Computed values

| compound | symmetry | case | theory | remark | density of states within about 0.2 eV of the Fermi level [states/eV per atom] |
|---|---|---|---|---|---|
| Ca2Pt2Ge | Fdd2 | (100) surface, 9.7 Å film | DFT-r2SCAN | - | 0.526 |
| TaNbC2 | R3m | (11-20) surface, 7.7 Å film | DFT-HSE06 | - | 0.310 |
| SrMgAl4 | P6/mmm, #191 | (10-10) facet, 8.0 Å film | HSEsol | doubtful | 0.416 |
| TiAl2 | Pmmn, #59 | (010) facet, 3.7 Å film | DFT-r2SCAN | - | 1.238 |